Ca2ZrO4 (space group I4/mmm); HSE06 (remark: doubtful: it includes the strain energy of another functional's geometry); formation energy -3.2 eV per atom
Ga3Hf5 (space group P63/mcm, No. 193); optB86b-vdW; density of states within about 0.4 eV of the Fermi level 0.753 states/eV per atom
Au6TaMg (space group P4/mmm, No. 123), biaxial ε∥ = -1.2%, (100) plane; HSE06; theoretical band gap 0.0 eV
Mo7W5 (space group P2/m, No. 10); PET-OMat-S (machine-learned potential); shear modulus (Hill average) 126.9 GPa; Young's modulus (Hill average) 328.6 GPa; Poisson's ratio (Hill average) 0.295; longitudinal speed of sound in a polycrystal 5.624 km/s; transverse speed of sound in a polycrystal 3.032 km/s; elastic Debye temperature 400.3 K